Relaxed structures from a DFT study of Ga on Al's site near the interface of amorphous Al2O3 on amorphous InGa3Zn2O8

They can include metastable forms and reference structures, such as a clean host or a free molecule. Learned potentials proposed many of the starting structures, and made any amorphous part.

A periodic cell (Al51Ga31In10O158Zn20), relaxed in r2SCAN:
270
Lattice="11 0 0 0 11 0 0 0 25.3497" pbc="T T T"
Ga 8.354 3.899 0.236
O 7.866 9.379 0.223
O 0.278 9.913 0.281
In 2.526 3.891 0.458
Zn 7.552 0.324 0.705
Zn 3.604 0.669 0.681
O 5.616 7.203 0.742
Ga 9.584 9.093 0.927
Ga 5.544 5.243 0.964
Ga 3.434 7.345 1.006
O 8.966 5.459 1.143
O 5.79 3.195 1.211
O 3.69 5.473 1.173
O 1.516 7.746 1.206
In 10.996 6.203 1.279
O 8.973 2.819 1.618
O 3.007 2.277 1.691
Zn 10.917 2.865 1.724
O 3.289 10.1 1.73
O 0.358 0.981 1.776
Zn 1.434 9.717 1.906
O 8.978 10.553 2.139
O 6.268 0.349 2.181
O 0.787 4.46 2.335
O 9.86 7.798 2.331
Ga 6.032 2.093 2.621
O 6.014 5.508 2.803
Zn 8.298 6.394 2.76
O 3.927 7.818 2.786
O 7.261 7.993 3.115
Ga 10.279 0.371 3.171
Zn 8.687 3.667 3.288
Ga 5.62 7.287 3.332
Ga 2.824 2.004 3.471
Ga 3.846 9.854 3.451
In 7.284 10.011 3.472
O 0.373 9.829 3.608
O 7.272 2.445 3.949
O 4.647 2.541 3.873
Zn 4.773 4.577 3.905
O 0.942 6.715 3.864
Ga 10.702 8.071 3.967
O 2.862 0.335 4.138
Ga 1.265 4.809 4.086
O 10.005 1.865 4.28
O 8.72 5.238 4.306
Zn 2.789 7.134 4.326
O 5.416 9.762 4.396
O 1.753 2.942 4.588
O 3.105 5.209 4.677
O 8.666 10.681 4.928
O 2.946 8.908 5.045
Zn 1.598 10.342 5.136
Ga 8.31 1.521 5.218
O 5.154 7.219 5.163
Ga 5.495 2.451 5.568
O 5.905 4.263 5.623
O 10.031 7.996 5.644
O 0.522 4.698 5.831
Zn 10.707 2.904 5.867
Ga 4.617 8.85 5.978
O 6.655 1.141 6.12
In 7.812 4.991 6.218
Zn 4.801 5.856 6.411
O 8.76 2.863 6.506
In 2.443 3.859 6.536
Zn 10.749 6.327 6.603
O 4.051 2.437 6.738
In 9.129 9.576 6.701
O 0.542 10.293 6.692
O 4.537 10.445 6.995
O 7.093 9.165 7.209
O 0.959 2.453 7.444
Ga 6.312 10.81 7.4
O 9.195 5.731 7.497
O 1.353 7.05 7.457
O 6.315 6.013 7.649
O 3.641 5.09 7.749
Zn 1.504 0.577 7.768
O 4.216 8.046 7.794
Ga 0.858 8.736 7.766
O 8.856 0.253 8.092
Ga 4.444 1.923 8.453
In 8.043 2.222 8.491
O 10.122 8.833 8.472
O 6.128 1.175 8.704
Zn 2.888 6.702 8.711
Ga 3.861 9.787 8.677
In 6.186 7.825 8.776
O 3.149 0.74 8.892
Ga 5.45 4.834 8.943
O 2.023 9.544 8.888
O 7.13 4.002 9.083
Ga 0.376 2.741 9.213
Zn 8.777 5.136 9.267
O 9.659 3.23 9.541
O 5.5 9.715 9.619
O 0.253 0.88 9.716
O 4.505 3.3 9.664
O 1.617 3.962 9.822
Ga 9.59 10.945 9.801
Ga 9.515 7.909 9.929
O 4.862 6.303 9.963
O 7.789 7.322 9.979
Zn 1.915 0.048 10.365
O 10.069 6.232 10.387
Zn 6.302 0.249 10.568
O 8.21 1.018 10.57
O 2.106 6.932 10.615
Ga 3.086 3.352 10.822
O 9.805 9.483 10.99
In 0.753 5.398 11.198
O 3.014 9.806 11.301
O 2.454 1.752 11.501
In 9.165 2.607 11.677
Zn 7.861 6.317 11.737
Ga 4.449 6.371 11.765
Ga 2.206 8.299 11.884
O 3.537 4.681 12.04
O 5.317 1.035 12.052
O 0.009 3.537 12.068
O 8.206 4.465 12.133
O 6.094 6.907 12.41
Zn 3.677 0.173 12.515
O 10.29 1.052 12.804
Ga 1.065 1.553 12.766
Ga 9.867 9.125 12.847
O 3.508 7.486 12.966
O 8.521 7.846 12.965
O 0.644 8.348 12.989
O 0.672 5.661 13.299
Ga 6.192 1.872 13.397
O 1.967 0.056 13.477
Ga 6.758 8.249 13.533
O 8.037 2.117 13.617
O 5.995 3.684 13.665
Al 0.168 4.074 13.845
Zn 4.113 4.133 13.764
Al 7.836 4.1 13.823
O 6.59 10.046 13.766
O 1.384 2.79 14.031
Al 0.728 7.086 14.274
O 9.726 10.031 14.442
Ga 9.458 0.948 14.575
O 9.545 4.032 14.586
O 7.513 5.618 14.785
Al 3.769 7.522 14.805
O 4.219 5.719 14.999
O 5.533 1.37 15.11
O 5.788 7.628 15.083
O 3.41 9.325 15.08
Al 2.038 10.486 15.118
O 2.12 6.842 15.27
O 10.362 7.297 15.334
Al 6.501 10.854 15.303
O 3.325 3.445 15.509
Al 5.893 5.804 15.613
Al 8.799 6.508 15.717
Al 1.524 2.523 15.805
Al 2.559 5.157 15.843
O 8.09 0.385 15.908
O 10.575 1.917 15.874
O 0.857 4.314 15.852
O 2.343 0.961 16.031
Al 9.985 9.011 15.953
O 0.722 9.668 16.027
O 8.298 8.228 16.083
Al 4.83 2.709 16.159
Al 9.86 3.579 16.37
O 5.859 4.139 16.469
O 5.782 9.82 16.51
Al 6.628 8.228 16.733
Al 4.115 9.379 16.725
O 8.162 2.888 16.949
O 9.05 5.2 16.925
O 4.116 7.665 17.007
O 6.736 6.388 17.17
Al 7.376 4.438 17.354
Al 8.05 1.226 17.471
O 2.66 5.323 17.59
O 2.971 10.214 17.65
O 4.399 1.961 17.658
O 1.641 2.589 17.751
Al 1.218 9.643 17.759
Al 2.774 1.043 17.904
Al 2.949 6.994 18.14
O 10.275 9.144 18.093
O 10.419 3.494 18.182
O 1.487 7.978 18.23
O 6.626 0.635 18.331
Al 1.291 4.357 18.332
O 9.456 0.841 18.476
Al 0.02 1.825 18.515
O 6.934 8.557 18.46
O 0.993 0.234 18.566
O 0.221 5.753 18.594
Al 9.554 5.086 18.929
Al 7.336 6.853 18.925
Al 10.842 7.462 18.949
O 7.593 4.8 19.075
O 9.085 6.892 19.056
Al 5.225 1.579 19.211
Al 9.55 10.273 19.34
Al 6.469 10.079 19.382
O 4.814 9.369 19.648
O 3.479 0.964 19.668
O 3.555 6.815 19.768
O 2.003 4.253 20.045
O 6.049 2.924 20.138
O 6.054 6.462 20.094
O 0.574 1.919 20.23
O 8.055 10.103 20.224
Al 1.087 0.171 20.465
Al 6.231 4.716 20.523
O 5.789 0.474 20.619
Al 5 7.853 20.639
O 2.2 9.76 20.588
O 9.84 4.748 20.659
O 0.259 7.526 20.677
Al 3.88 10.498 20.672
Al 3.033 5.515 20.813
O 10.537 10.35 20.768
Al 1.425 3.04 21.221
O 4.458 4.625 21.396
Al 6.655 1.813 21.492
Al 0.118 5.847 21.523
Al 1.815 8.17 21.532
O 6.345 8.612 21.614
O 8.338 2.358 21.935
O 1.881 6.27 21.91
O 3.682 8.205 21.888
Al 7.705 9.602 21.895
O 7.267 4.895 22.031
Al 8.941 4.205 22.111
O 1.106 0.43 22.265
O 2.778 2.471 22.264
O 0.492 4.018 22.316
O 4.008 10.945 22.485
Al 10.722 10.206 22.592
Al 4.221 3.419 22.675
O 9.193 9.079 22.727
O 7.194 0.141 22.84
O 9.882 6.029 22.801
O 5.711 2.48 22.851
Al 2.575 0.839 23.048
O 0.91 8.852 23.041
Al 6.658 5.78 23.45
Al 8.563 1.451 23.475
O 5.085 6.403 23.452
Al 4.29 7.923 23.49
Al 5.471 10.817 23.526
Al 9.332 7.489 23.556
O 10.047 0.526 23.884
O 9.271 3.69 23.911
O 7.661 7.125 24.045
Ga 0.098 4.048 24.07
O 5.461 9.157 24.151
O 4.107 3.503 24.438
O 2.961 8.029 24.645
O 2.157 0.564 24.702
Al 5.755 2.606 24.776
O 6.698 4.597 24.837
Al 1.133 8.402 24.788
O 5.171 0.874 24.904
O 7.573 1.929 24.881
O 1.055 5.262 25.03
O 10.345 7.716 24.999
Al 6.652 8.205 25.071
Al 0.454 0.768 25.248
O 0.615 2.628 25.152

A periodic cell (Al51Ga31In10O158Zn20), relaxed in r2SCAN:
270
Lattice="11 0 0 0 11 0 0 0 25.3497" pbc="T T T"
Ga 8.383 3.758 0.039
O 9.648 5.095 0.147
O 7.875 9.353 0.231
In 2.474 3.873 0.316
O 0.331 10.029 0.303
Zn 7.34 0.226 0.542
Zn 3.634 0.774 0.673
Ga 5.59 5.114 0.905
O 6.02 7.047 0.906
Ga 3.238 7.23 1.018
Ga 9.596 9.13 1
O 5.743 3.131 1.133
O 3.758 5.439 1.121
In 0 6.237 1.251
O 1.474 7.842 1.268
O 0.219 1.186 1.718
O 2.973 2.354 1.662
Zn 10.662 3.07 1.715
O 8.683 3.193 1.774
O 3.364 10.214 1.751
Zn 1.52 9.862 1.855
O 6.278 0.383 2.161
O 9 10.527 2.197
O 0.617 4.583 2.446
O 9.888 7.745 2.394
Ga 6.048 2.122 2.6
O 4.038 7.797 2.623
O 6.14 5.309 2.789
Ga 5.776 7.198 2.882
Ga 10.306 0.44 3.129
Zn 8.035 4.183 3.258
O 7.282 8.102 3.279
Ga 2.808 2.109 3.44
Ga 3.894 10.005 3.475
In 7.281 10.13 3.508
O 0.463 9.936 3.563
O 4.647 2.573 3.841
Zn 4.796 4.615 3.942
Ga 10.958 8.169 3.88
O 7.206 2.497 4.009
O 1.149 6.822 3.974
O 2.852 0.452 4.135
Ga 1.28 4.899 4.124
Zn 8.554 7.061 4.134
O 10.059 1.814 4.326
Zn 3.05 7.162 4.279
O 5.431 9.961 4.456
O 1.733 3.001 4.588
O 8.629 5.287 4.646
O 3.14 5.193 4.702
O 2.994 9.002 4.947
O 5.095 7.255 5.01
O 8.62 10.728 4.997
Zn 1.646 10.432 5.148
Ga 8.368 1.603 5.2
O 9.882 7.97 5.403
Ga 5.522 2.474 5.533
O 5.892 4.287 5.675
Zn 10.771 2.921 5.803
O 0.546 4.733 5.868
Ga 4.657 8.878 5.916
O 6.72 1.244 6.201
Zn 4.808 5.954 6.352
O 8.847 2.865 6.547
In 2.482 3.855 6.524
In 7.754 4.881 6.551
Zn 10.739 6.321 6.633
O 4.074 2.424 6.722
In 9.154 9.595 6.688
O 0.531 10.243 6.655
O 4.546 10.459 6.986
O 7.105 9.184 7.209
Ga 6.32 10.83 7.338
O 0.983 2.437 7.442
O 1.378 7.05 7.409
O 9.215 5.842 7.619
O 6.268 6.112 7.644
O 3.683 5.109 7.729
Zn 1.478 0.553 7.782
O 4.199 8.071 7.763
Ga 0.891 8.722 7.765
O 8.926 0.215 8.14
Ga 4.472 1.915 8.434
O 10.13 8.711 8.375
In 8.053 2.149 8.464
O 6.134 1.125 8.73
Zn 2.906 6.712 8.693
Ga 3.865 9.803 8.655
O 7.131 4.014 8.757
In 6.173 7.865 8.8
O 3.163 0.754 8.894
Ga 5.39 4.857 8.863
O 2.014 9.596 8.863
Ga 0.378 2.74 9.196
Zn 8.85 5.077 9.334
O 9.645 3.207 9.546
O 0.266 0.892 9.741
O 4.538 3.3 9.651
O 5.449 9.684 9.671
O 1.623 3.954 9.819
Ga 9.506 7.875 9.868
Ga 9.603 10.963 9.865
O 4.85 6.298 9.96
O 7.773 7.353 10.001
Zn 1.946 0.076 10.375
O 10.039 6.231 10.481
Zn 6.281 0.22 10.576
O 8.199 1.013 10.593
O 2.073 6.943 10.577
Ga 3.105 3.337 10.805
O 9.837 9.447 10.949
In 0.77 5.388 11.203
O 2.998 9.795 11.306
O 2.473 1.75 11.515
In 9.173 2.586 11.695
Zn 7.889 6.319 11.734
Ga 4.468 6.348 11.767
Ga 2.204 8.28 11.873
O 3.538 4.667 12.029
O 5.31 1.008 12.065
O 0.002 3.535 12.065
O 8.164 4.431 12.096
O 6.106 6.878 12.416
Zn 3.681 0.132 12.539
O 10.297 1.03 12.789
Ga 1.074 1.53 12.768
Ga 9.875 9.092 12.816
O 3.504 7.459 12.956
O 8.521 7.832 12.967
O 0.647 8.325 12.984
O 0.697 5.639 13.299
Ga 6.189 1.843 13.406
O 1.962 0.034 13.486
Ga 6.757 8.226 13.536
O 8.035 2.094 13.619
O 5.983 3.654 13.664
Al 0.168 4.059 13.845
Zn 4.096 4.104 13.757
Al 7.82 4.083 13.805
O 6.574 10.02 13.773
O 1.381 2.773 14.026
Al 0.73 7.065 14.27
O 9.717 10.008 14.409
Ga 9.45 0.923 14.565
O 9.534 4.028 14.566
O 7.499 5.591 14.777
Al 3.763 7.496 14.802
O 4.21 5.69 14.993
O 5.529 1.341 15.117
O 5.781 7.597 15.083
O 3.396 9.298 15.077
Al 2.018 10.457 15.129
O 2.115 6.821 15.273
O 10.351 7.271 15.313
Al 6.493 10.823 15.314
O 3.312 3.42 15.507
Al 5.881 5.769 15.612
Al 8.794 6.473 15.705
O 10.562 1.902 15.846
Al 1.502 2.501 15.803
O 0.838 4.292 15.838
Al 2.547 5.131 15.842
O 8.091 0.343 15.909
Al 9.964 8.985 15.913
O 2.312 0.938 16.033
O 0.689 9.646 16.034
O 8.289 8.197 16.074
Al 4.814 2.679 16.157
Al 9.852 3.557 16.359
O 5.847 4.106 16.472
O 5.768 9.786 16.516
Al 6.616 8.19 16.727
Al 4.097 9.348 16.728
O 8.156 2.855 16.924
O 9.043 5.173 16.917
O 4.109 7.633 16.997
O 6.734 6.347 17.17
Al 7.375 4.401 17.346
Al 8.047 1.198 17.47
O 4.367 1.918 17.644
O 2.65 5.296 17.588
O 2.936 10.179 17.634
O 1.618 2.572 17.754
Al 1.181 9.612 17.774
Al 2.736 1.008 17.901
Al 2.942 6.97 18.137
O 10.276 9.117 18.141
O 10.395 3.469 18.188
O 1.478 7.945 18.234
O 6.616 0.607 18.322
Al 1.295 4.334 18.353
O 6.936 8.517 18.449
O 9.45 0.823 18.482
O 0.983 0.222 18.578
Al 0.008 1.813 18.551
O 0.215 5.721 18.606
Al 9.557 5.05 18.941
Al 7.332 6.819 18.924
Al 10.837 7.432 18.979
O 7.597 4.721 19.076
O 9.075 6.842 19.078
Al 5.185 1.532 19.189
Al 6.453 10.032 19.354
Al 9.545 10.261 19.363
O 4.8 9.302 19.624
O 3.435 0.916 19.657
O 3.569 6.785 19.754
O 5.989 2.848 20.144
O 2 4.243 20.062
O 6.052 6.404 20.076
O 8.034 10.075 20.217
O 0.568 1.925 20.261
Al 1.111 0.164 20.472
Al 6.199 4.647 20.487
O 5.704 0.379 20.571
Al 5.002 7.805 20.629
O 2.203 9.721 20.599
O 9.853 4.704 20.694
O 0.259 7.485 20.701
Al 3.887 10.454 20.663
Al 3.042 5.501 20.811
O 10.543 10.36 20.779
Al 1.407 3.054 21.278
O 4.476 4.631 21.406
Al 6.601 1.639 21.488
Al 0.185 5.793 21.572
Al 1.818 8.15 21.552
O 6.359 8.532 21.609
O 8.303 2.155 21.716
Al 8.829 3.919 21.891
O 1.939 6.293 21.909
O 3.716 8.163 21.913
Al 7.696 9.561 21.891
O 7.268 4.814 21.973
O 2.821 2.433 22.202
O 1.134 0.414 22.265
O 0.61 4.092 22.405
O 3.998 10.892 22.512
Al 4.242 3.38 22.634
Al 10.728 10.224 22.6
O 9.203 9.087 22.726
O 7.093 0.072 22.779
O 5.732 2.437 22.825
Al 2.591 0.85 23.041
O 10.125 6.082 22.95
O 0.915 8.865 23.059
Al 8.722 1.615 23.418
Al 6.717 5.736 23.404
Al 4.285 7.861 23.526
Al 5.459 10.705 23.527
O 9.235 3.419 23.587
O 5.149 6.378 23.607
Al 9.408 7.516 23.581
O 10.086 0.556 23.851
O 7.729 7.086 23.972
Ga 10.908 4.47 24.121
O 5.475 9.063 24.212
O 4.126 3.444 24.392
O 2.162 0.758 24.713
Al 5.772 2.559 24.712
O 2.953 8.027 24.683
O 7.636 1.903 24.844
O 6.744 4.521 24.763
Al 1.12 8.479 24.814
O 5.258 0.798 24.91
O 1.273 5.448 25.027
O 0.478 2.837 25.144
O 10.34 7.84 25.06
Al 6.736 8.112 25.053
Al 0.434 0.952 25.231

A periodic cell (Al51Ga31In10O158Zn20, charge +1, net moment 1 μB), relaxed in r2SCAN:
270
Lattice="11 0 0 0 11 0 0 0 25.3497" pbc="T T T"
O 7.872 9.386 0.207
Ga 8.347 3.939 0.296
O 0.295 9.925 0.281
In 2.542 3.899 0.475
Zn 7.562 0.331 0.673
Zn 3.612 0.676 0.705
O 5.584 7.232 0.675
Ga 9.594 9.106 0.934
Ga 5.544 5.261 0.961
Ga 3.452 7.367 1.029
O 8.995 5.491 1.14
O 5.801 3.205 1.206
O 3.697 5.488 1.174
O 1.536 7.764 1.216
In 0.029 6.219 1.309
O 8.992 2.838 1.631
O 3.025 2.281 1.701
Zn 10.936 2.875 1.75
O 3.307 10.085 1.724
O 0.375 0.991 1.794
Zn 1.444 9.736 1.922
O 8.992 10.568 2.12
O 6.282 0.359 2.162
O 0.824 4.466 2.333
O 9.873 7.814 2.336
Ga 6.043 2.099 2.617
O 6.026 5.538 2.788
Zn 8.313 6.409 2.768
O 3.952 7.82 2.802
O 7.267 8.013 3.069
Ga 10.279 0.377 3.185
Zn 8.715 3.66 3.324
Ga 5.642 7.306 3.373
Ga 2.843 2.01 3.482
Ga 3.863 9.853 3.453
In 7.295 10.028 3.455
O 0.383 9.84 3.616
O 0.947 6.72 3.848
O 7.282 2.447 3.944
O 4.662 2.55 3.871
Zn 4.793 4.588 3.896
Ga 10.713 8.082 3.975
O 2.876 0.334 4.129
Ga 1.29 4.813 4.092
O 10.011 1.891 4.274
O 8.728 5.254 4.305
Zn 2.79 7.142 4.329
O 5.435 9.76 4.393
O 1.771 2.951 4.595
O 3.125 5.226 4.672
O 8.692 10.694 4.903
O 2.964 8.911 5.047
Zn 1.619 10.349 5.144
Ga 8.318 1.529 5.219
O 5.196 7.229 5.19
Ga 5.506 2.46 5.567
O 5.916 4.273 5.61
O 10.037 8.001 5.647
O 0.535 4.708 5.83
Zn 10.709 2.919 5.879
Ga 4.633 8.858 5.988
O 6.665 1.145 6.117
In 7.815 5.012 6.217
Zn 4.804 5.85 6.411
O 8.76 2.88 6.496
In 2.447 3.856 6.549
Zn 10.759 6.331 6.609
O 4.065 2.443 6.738
In 9.132 9.584 6.689
O 0.553 10.3 6.692
O 4.543 10.457 6.997
O 7.098 9.169 7.202
O 0.959 2.456 7.443
Ga 6.322 10.816 7.399
O 9.199 5.746 7.496
O 1.349 7.064 7.47
O 3.643 5.096 7.747
O 6.32 6.01 7.652
Zn 1.509 0.583 7.776
O 4.223 8.056 7.793
Ga 0.861 8.752 7.776
O 8.858 0.265 8.064
Ga 4.452 1.925 8.453
In 8.041 2.226 8.473
O 10.121 8.873 8.484
O 6.134 1.176 8.704
Zn 2.903 6.716 8.698
Ga 3.866 9.797 8.679
In 6.191 7.827 8.774
O 3.154 0.752 8.905
Ga 5.461 4.835 8.948
O 2.031 9.555 8.896
O 7.136 4.002 9.1
Ga 0.374 2.743 9.215
Zn 8.784 5.134 9.261
O 9.652 3.223 9.52
O 5.501 9.711 9.623
O 0.256 0.879 9.711
O 4.515 3.303 9.663
O 1.631 3.966 9.796
Ga 9.601 10.924 9.767
Ga 9.516 7.91 9.924
O 4.864 6.307 9.956
O 7.794 7.318 9.979
Zn 1.914 0.061 10.376
O 10.084 6.235 10.366
Zn 6.306 0.241 10.568
O 8.216 0.99 10.553
O 2.13 6.954 10.609
Ga 3.092 3.358 10.811
O 9.812 9.479 10.99
In 0.783 5.421 11.152
O 3.008 9.823 11.32
O 2.454 1.777 11.526
In 9.134 2.583 11.643
Zn 7.857 6.309 11.731
Ga 4.441 6.375 11.754
Ga 2.208 8.311 11.891
O 5.317 1.04 12.043
O 0.002 3.522 11.969
O 3.518 4.691 12.033
O 8.241 4.464 12.143
O 6.09 6.897 12.402
Zn 3.675 0.191 12.521
O 10.29 1.095 12.822
Ga 1.068 1.586 12.79
Ga 9.863 9.11 12.838
O 3.502 7.48 12.966
O 8.517 7.835 12.962
O 0.648 8.341 12.996
O 0.628 5.649 13.273
Ga 6.182 1.881 13.388
O 1.957 0.091 13.486
Ga 6.751 8.247 13.515
O 8.027 2.124 13.616
O 5.99 3.695 13.643
Al 0.063 4.059 13.682
Zn 4.109 4.139 13.751
Al 7.83 4.092 13.822
O 6.586 10.043 13.754
O 1.289 2.858 14.075
Al 0.717 7.062 14.266
O 9.729 10.029 14.425
Ga 9.453 0.947 14.573
O 9.556 4.032 14.596
O 7.515 5.607 14.786
Al 3.755 7.505 14.797
O 4.218 5.71 15
O 5.527 1.371 15.1
O 5.78 7.623 15.067
O 3.369 9.312 15.063
Al 2.007 10.487 15.113
O 2.107 6.797 15.261
O 10.356 7.287 15.331
Al 6.498 10.857 15.287
O 3.313 3.428 15.489
Al 5.891 5.795 15.599
Al 8.794 6.501 15.718
Al 1.479 2.507 15.84
O 8.09 0.375 15.899
O 10.56 1.896 15.899
Al 2.575 5.128 15.861
Al 9.973 9.005 15.93
O 2.331 0.952 16.035
O 0.704 9.667 16.04
O 0.879 4.282 16.119
O 8.29 8.224 16.075
Al 4.818 2.7 16.154
Al 9.877 3.572 16.384
O 5.853 4.129 16.455
O 5.763 9.826 16.489
Al 6.607 8.227 16.701
Al 4.094 9.389 16.689
O 8.159 2.879 16.948
O 9.037 5.19 16.931
O 4.111 7.679 16.995
O 6.718 6.388 17.16
Al 7.363 4.42 17.347
Al 8.063 1.216 17.463
O 2.716 5.314 17.603
O 4.402 1.964 17.666
O 2.979 10.207 17.669
O 1.626 2.526 17.795
Al 1.212 9.636 17.768
Al 2.775 1.038 17.918
Al 2.943 6.988 18.11
O 10.273 9.126 18.121
O 10.387 3.47 18.212
Al 1.251 4.35 18.2
O 1.494 7.974 18.238
O 6.631 0.631 18.314
O 6.911 8.562 18.428
O 9.432 0.806 18.512
Al 0.007 1.804 18.549
O 0.975 0.199 18.602
O 0.213 5.76 18.555
Al 9.555 5.091 18.898
Al 7.329 6.857 18.893
Al 10.835 7.458 18.936
O 9.071 6.893 19.04
O 7.546 4.818 19.068
Al 5.238 1.597 19.223
Al 6.463 10.097 19.325
Al 9.534 10.233 19.367
O 3.484 0.963 19.673
O 3.556 6.783 19.744
O 4.866 9.33 19.751
O 1.951 4.24 20.003
O 6.09 2.899 20.176
O 6.097 6.518 20.153
O 8.013 9.982 20.248
O 0.542 1.885 20.263
Al 1.067 0.144 20.483
Al 6.253 4.699 20.529
O 5.79 0.456 20.59
O 9.832 4.786 20.63
Al 4.879 7.766 20.603
O 2.209 9.743 20.606
O 0.241 7.527 20.676
Al 3.883 10.516 20.678
Al 3 5.462 20.762
O 10.502 10.343 20.812
Al 1.401 3.041 21.196
O 4.455 4.615 21.352
Al 0.111 5.847 21.495
Al 1.792 8.162 21.54
Al 6.692 1.75 21.551
O 6.412 8.464 21.778
O 1.876 6.245 21.879
O 3.68 8.159 21.902
O 8.377 2.38 21.954
O 7.291 4.896 22.034
Al 7.747 9.67 21.966
Al 8.977 4.234 22.086
O 1.112 0.411 22.281
O 2.76 2.498 22.261
O 0.427 3.989 22.299
O 3.992 10.956 22.483
Al 10.73 10.227 22.637
Al 4.225 3.429 22.666
O 7.087 0.135 22.767
O 9.884 6.001 22.814
O 9.203 9.101 22.791
O 5.709 2.479 22.86
Al 2.571 0.866 23.053
O 0.907 8.837 23.052
O 5.085 6.342 23.416
Al 6.678 5.768 23.451
Al 4.272 7.845 23.502
Al 5.448 10.842 23.515
Al 8.791 1.783 23.589
Al 9.357 7.477 23.578
O 10.092 0.601 23.929
O 9.3 3.626 23.937
O 7.681 7.112 24.046
O 5.531 9.105 23.979
Ga 0.146 4.074 24.075
O 4.114 3.502 24.436
O 2.179 0.588 24.712
O 2.979 8.045 24.658
Al 5.758 2.595 24.776
Al 1.144 8.41 24.805
O 5.182 0.852 24.92
O 7.579 1.946 24.88
O 6.725 4.619 24.852
O 1.08 5.294 25.028
O 10.363 7.718 25.014
Al 6.68 8.205 25.052
O 0.646 2.658 25.172
Al 0.486 0.788 25.279
